Simulation summary

| formula | symmetry | system | method | remark | result |
|---|---|---|---|---|---|
| β-Ga2O3 | C2/m | Ti on Ga's site next to interstitial H, on the Ga site with 6 O neighbours at a mean 2.00 Å, net spin 0 μB at charge +2 and 1 μB at charge +1, in a metastable form at charge +1 | HSE06 | the pair isn't bound at some charges | charge-state transition level (2+/+) referenced to the VBM 3.18 eV; charge-state transition level (2+/+) under the CBM 1.03 eV |
| bixbyite indium oxide | #206 | N(O) center | DD-RSH-CAM | an unsure finite-size correction; the host's gap may be too wide; this method missed its lab check | charge-state transition level (5+/3+) referenced to the VBM 1.54 eV; charge-state transition level (5+/3+) under the CBM 2.13 eV |
| cubic ordered Mg0.125Zn0.875Se | #216 | Ti(Zn) center, ordered alloy, Wyckoff position 4b, coordinated by 4 Se at an average distance of 2.47 Å | G0W0 from r²SCAN + r²SCAN relaxation energies | less sure for a partly filled d or f shell; the host's gap may be too narrow; not converged with the cell's size; not checked against measurements | charge-state transition level (2+/+) referenced to the VBM 0.99 eV |
| cubic ordered In0.25Al0.75P | #215 | Co(In) center, alloy with an ordered atomic arrangement | HSE06 | less sure for a partly filled d or f shell; the host's gap may be too narrow; this method missed its lab check | charge-state transition level (0/-) referenced to the VBM 0.30 eV; charge-state transition level (0/-) under the CBM 2.10 eV |
| c-boron arsenide | - | Pt(i) center | HSE06 | a lower state may be missing; spin-orbit coupling matters here, and is left out; less sure for a partly filled d or f shell; this method missed its lab check | charge-state transition level (+/0) referenced to the VBM 0.24 eV; charge-state transition level (+/0) under the CBM 1.59 eV |
| orthorhombic silicon carbodiimide nitride | #41 | Ni(Si) center | DD-RSH-CAM | less sure for a partly filled d or f shell; this method missed its lab check | charge-state transition level (-/2-) referenced to the VBM 3.06 eV; charge-state transition level (-/2-) under the CBM 4.39 eV |
| zinc-blende AlAs | F-43m | Cr on Al's site, in its lowest form at each charge | r2SCAN | not checked against measurements | charge-state transition level (+/0) referenced to the VBM 0.42 eV; pressure dependence of the (+1/0) level above EV, d(ET − EV)/dP 9 meV/GPa; pressure coefficient of EC − ε(+1/0) -29 meV/GPa |
| Nb_W+P_S complex, two substituents on neighbouring sites, in isolated free-standing monolayer 2H-WS2 | - | - | rev-vdW-DF2 | such values missed their lab check | charge-state transition level (0/-) referenced to the VBM 0.57 eV; charge-state transition level (0/-) under the CBM 1.30 eV; absolute (0/-1) transition level (vacuum level = 0) -5.36 eV; charge-state transition level (-/2-) referenced to the VBM 1.64 eV; charge-state transition level (-/2-) under the CBM 0.22 eV; absolute (-1/-2) transition level (vacuum level = 0) -4.29 eV |
| cubic magnesium oxide | #225 | Rh(Mg) center, most favourable atomic arrangement for each defect charge | DD-r²SCAN | not checked against measurements | charge-state transition level (0/-) referenced to the VBM 5.44 eV; pressure dependence of the (0/-1) level above EV, d(ET − EV)/dP 33 meV/GPa; pressure coefficient of EC − ε(0/-1) 32 meV/GPa |
| ordered Hf0.5Zr0.5O2 | #7 | Y(Hf)–N(O) pair, ordered alloy, lowest-energy configuration for each charge state | r2SCAN | its two charges lie on unlike sites or axes; not checked against measurements | charge-state transition level (3+/2+) referenced to the VBM 0.65 eV; pressure dependence of the (+3/+2) level above EV, d(ET − EV)/dP -16 meV/GPa; pressure coefficient of EC − ε(+3/+2) 29 meV/GPa |
| single interstitial Ir atom in a-Zn2SiO4 | - | averaged over the lowest-energy site in each cell | HSE06 on r²SCAN geometries | not checked against measurements; a learned potential made the glass | charge-state transition level (3+/2+) referenced to the VBM 1.74 eV; charge-state transition level (2+/+) referenced to the VBM 2.34 eV; charge-state transition level (+/-) referenced to the VBM 3.48 eV |
| zinc blende boron phosphide | #216 | Sc(B) center | G0W0 from r²SCAN + r²SCAN relaxation energies | less sure for a partly filled d or f shell; not converged with the cell's size; not checked against measurements | charge-state transition level (+/0) referenced to the VBM 0.51 eV |
| P on Cl's site in free-standing monolayer BiOCl | - | - | r²SCAN+rVV10 | depends on the cell's size; the same atoms are lower as another defect; one charge is never the lowest in HSE06 (negative U); such values missed their lab check | charge-state transition level (+/0) referenced to the VBM 1.63 eV; charge-state transition level (+/0) under the CBM 1.56 eV; absolute (+1/0) transition level (vacuum level = 0) -6.08 eV |
| Zn4SeS3 | P-43m | Sb on Zn's site, an ordered alloy | HSE06 | the host's gap may be too narrow | charge-state transition level (+/0) referenced to the VBM 2.12 eV; charge-state transition level (+/0) under the CBM 0.91 eV; charge-state transition level (0/-) referenced to the VBM 2.69 eV; charge-state transition level (0/-) under the CBM 0.34 eV |
| alpha-quartz silica | #154 | H(i)–F(O) pair, overall spin moment 1 μB when the defect charge is +1, 0 μB when it is 0 | HISS | one charge is never the lowest (negative U); this method missed its lab check | charge-state transition level (+/0) referenced to the VBM 1.88 eV; charge-state transition level (+/0) under the CBM 7.09 eV |
| monoclinic zirconia | #14 | V(O)–Sc(Zr) pair, most favourable atomic arrangement for each defect charge | r2SCAN | its two charges lie on unlike sites or axes; not checked against measurements | charge-state transition level (+/0) referenced to the VBM 3.21 eV; pressure dependence of the (+1/0) level above EV, d(ET − EV)/dP 2 meV/GPa; pressure coefficient of EC − ε(+1/0) -1 meV/GPa |